Simulation summary

We ran r2SCAN on the FeMn2B4(141) surface [No. 71] and found that its surface energy γ is 2.27 J/m^2. We ran r2SCAN+rVV10 on ordered BeInAlSe0.5S3.5 [No. 1] and found that its bulk modulus B is 53 GPa.